Calculations on Ca2MgIn3Zn6 [I4mm] with DFT-r2SCAN yield a density of states within about 0.4 eV of the Fermi energy of 0.351 states/eV per atom and an ω_max(Γ) of the simulation cell of 221.7 1/cm.
Calculations on Sn4Ge3Pb3 [R3m] with DFT-r2SCAN yield a density of states within about 0.4 eV of the Fermi energy of 0.145 states/eV per atom and an ω_max(Γ) of the simulation cell of 213.9 1/cm.
Calculations on η-AuSn4 [Ccce] with HISS yield a density of states within about 0.4 eV of the Fermi energy of 0.349 states/eV per atom.
Calculations on Ta5NbC3 [Cm] with AM05 yield a density of states within about 0.4 eV of the Fermi energy of 0.402 states/eV per atom.
With PBEsol+SOC, we obtain for FeNi2Te3 [R-3c] a density of states within about 0.4 eV of the Fermi energy of 0.977 states/eV per atom, a largest local spin magnetic moment μ_spin of 2.307 Bohr magnetons and a highest atom-resolved orbital moment mL in absolute value of 0.127 Bohr magnetons.
With DFT-HSE06, we obtain for Y2SnGe [Pm] a density of states within about 0.4 eV of the Fermi energy of 0.415 states/eV per atom and a mixing energy relative to YSn and YGe in the Cmcm structure of 27.95 meV/atom.
With TASK, we obtain for La2CoRhSi6 [Amm2] a density of states within about 0.4 eV of the Fermi energy of 0.307 states/eV per atom.
Calculations on Zr6MnFe2Rh3 [Cmmm] with DFT-PBEsol (remark: doubtful: it relaxed to a cell whose proportions differ from the given one's by over 8%) yield a density of states within about 0.4 eV of the Fermi energy of 0.695 states/eV per atom, a spin polarisation near the Fermi level of 23.11 %, an ω_max(Γ) of the simulation cell of 253.0 1/cm, a largest local spin magnetic moment μ_spin of 0.922 Bohr magnetons and a mixing energy relative to Zr2MnRh and Zr2FeRh in the P4/mmm structure of 5.185 meV/atom.